Al7P3As4 (space group No. 160), neutral V_{P} (site 1 of 3), 56-atom cell, from the pure elements
functional: r2SCAN meta-GGA
energy of formation: 4.46 eV

Ta5V5Ge6 (space group No. 38)
functional: HSE06 hybrid DFT
density of states N(E) averaged over approximately EF ± 0.4 eV: 0.409 states/eV per atom